- CoNiAs [#216], Cu dopant on a Co site, 1 out of 8: SevenNet-0 (machine-learned potential) substitution energy 0.3 eV
- FePt3 [P4/mmm], Si substituting for Pt (site 2 of 2), 1 in 24: PBEsol substitution energy -1.1 eV
- Li2AlBS4 [I-4], Ge substituting for B, 1 in 8: r²SCAN+D3(BJ) substitution energy 1.6 eV
- Ti4Co7Ge6 [Im-3m], Mo substituting for Ti, 1 in 8: r2SCAN (remark: doubtful: the cells may be in different spin or electronic states, so their differences needn't come from the stated change) substitution energy 1.9 eV
- Ge6S3SeTe2 [#1], Sb dopant on a Te site (site 1 of 2), 1 out of 4: SevenNet-0 (machine-learned potential) (remark: doubtful: it relaxed to a cell whose proportions differ from the given one's by over 8%) substitution energy 0.5 eV
- sphalerite ZnTe, Rh dopant on a Zn site, 1 out of 16: PBEsol substitution energy 2.1 eV
- ordered In0.5Al0.5As0.625Sb0.375 [#8], P dopant on an As site (site 3 of 5), 1 out of 10: OFR2 (remark: doubtful: it includes the strain energy of another functional's geometry) substitution energy 0.0 eV
- Ga7P4As3 [Cm], Hg substituting for Ga (site 7 of 7), 1 in 14: PBEsol substitution energy 1.6 eV